Computed values

Within HSE06+D3(BJ), Ga4Sn3GeSe4 (Cm) (remark: doubtful: it includes the strain energy of another functional's geometry) is found to have a mixing energy relative to GaGeSe and GaSnSe in the R-3m structure of 4.262 meV per atom.